{"formula": "(111) SrO/BaO superlattice in the rock-salt structure", "case": "alternating layers 2 and 1 cation planes thick, mechanically free", "xc": "HSE06 on r²SCAN+rVV10 geometries", "remark": "not checked against measurements", "energy relative to 0.667 rock-salt SrO + 0.333 rock-salt BaO [meV per formula unit]": 41.4}